According to r²SCAN+rVV10, KTcH2F8 (P-1) has an energy above hull of 29 meV/atom, a cohesive energy of 3.89 eV/atom and a density of 3.02 g/cm³.
At the DFT-r2SCAN level, monoclinic neodymium ruthenium silicide (NdRuSi2) (P21/m) shows a wavelength (dip in reflectance) of 460 nm and a reflectance (dip in reflectance) of 40 %.
At the r²SCAN+rVV10 level, monoclinic antimony(III) oxyfluoride (P21/c) shows a hole density of states mass of 3.4 m_e, an effective density of valence states at 300 K of 1.6e+20 per cm³ and a distance to the next valence band of 0.16 eV.
According to DFT-r2SCAN, Zr6VRh5 (Immm) has a field gradient Vzz (V) of -0.79 ×10²¹ V/m², a field gradient's asymmetry (V) of 0.37, a quadrupole coupling size (V) of 0.992 MHz and a highest NQR line (V) of 0.210 MHz.
According to r²SCAN+rVV10, triclinic rubidium potassium cerium chloride (Rb2KCeCl8) (P-1) has a hole mass (at 14° from a) of 5.1 m_e and a hole mass (at 14° from b) of 26 m_e.
According to r²SCAN+rVV10, monoclinic NaVO2(IO3)2·H2O (P21) has an elastic constant (C11) of 68.0 GPa, an elastic constant (C12) of 23.1 GPa, an elastic constant (C13) of 16.1 GPa, an elastic constant (C22) of 39.6 GPa, an elastic constant (C23) of 30.4 GPa and an elastic constant (C33) of 60.2 GPa.
At the r²SCAN+U level, BiFeO3 (C2/m) shows a sizes of spin moments (with spin-orbit coupling, Fe) of 3.89 μB.
At the DFT-r2SCAN level, monoclinic Hf8FeZn2 intermetallic (C2/m) shows a formation energy of -0.1 eV/atom.